In2AlAsSb2 in Imm2, -3% biaxial strain in the (001) plane
functional: SevenNet-0 (machine-learned potential)
volume per atom: 30.9 Å³/atom

RuNi in P3m1, no. 156
functional: PET-OMat-S (machine-learned potential)
volume per atom: 12.5 Å³/atom